Calculated properties

Calculations on the band of the bend of CH bonded to two C and Hf (the 5th highest in wavenumber of 6 such; 2 modes per cell) at the reacting site before the step O-H* + (O)2Hf(C5H5)(NMe2)* → (O)3Hf(C5H5)* + HNMe2 (earlier: HfCp(NMe2)3 binds at O-H and loses NMe2 as HNMe2, then the grafted group loses NMe2 as HNMe2 to another O-H) on amorphous SiO2 with 4.1 OH per nm² (1.5 nm² cell) with PBEsol (remark: not checked against measurements; one small patch, and a learned potential made the glass) yield an infrared band strength per cell for out-of-plane polarisation of 5.4 km/mol.

With PBEsol, we obtain for the band of the Hf-N stretch of N bonded to two C and Hf (mixed with the rock of CH3 bonded to C; 3 modes per cell) at the reacting site after the step Si-H* + Hf(NEtMe)4 → Si-Hf(NEtMe)3* + HNEtMe on Si(100)-(2×1) with the dangling bond of each dimer atom saturated by H (lateral cell size 1.2 nm²) (remark: not checked against measurements; the product may have lower forms; rough, from few k-points) a per-cell infrared absorption intensity summed over x and y in the surface plane of 110 km/mol.

With PBEsol, we obtain for the band of the Si-O stretch of OH bonded to Si (4 modes per cell) at the reacting site before the step O-H* + Hf(NMe2)4 → O-Hf(NMe2)3* + HNMe2 on β-Si3N4(0001) with 6.0 OH and 6.0 NH per nm² (1.5 nm² cell) (remark: not checked against measurements; rough, from few k-points) a per-cell infrared absorption intensity summed over x and y in the surface plane of 650 km/mol.

With PBEsol, we obtain for the band of the bend of CH bonded to two C and two Ru (mixed with the bend of CH bonded to two C and Ru; the highest in wavenumber of 3 such; one mode per cell) at the reacting site after the step RuCp2 → C10H9Ru* + H* (RuCp2 dissociates at a C-H bond of a ring) on bare Ru(0001) surface (lateral cell size 1.0 nm²) (remark: not checked against measurements; the product may have lower forms) an infrared band strength per cell for out-of-plane polarisation of 0.0 km/mol.